First-principles data

## threefold oxygen vacancy next to the dopant in Sr-doped HfO2 at Δμ(O) = −4 eV
VASP (PBEsol, Makov-Payne) results
depth of the first electron: 0.977 eV
optical depth of the first electron: 1.95 eV
correlation energy U: 0.812 eV
binding energy: 1.79 eV